Computed values

At the r2SCAN meta-GGA level, Mg3S2Se (P3m1, No. 156) shows a calculated band gap of 3.40 eV.

At the DFT (PBEsol) level, Hf3NbO8 (Pm-3m) (at 4.5 GPa) shows a calculated band gap of 0.00 eV.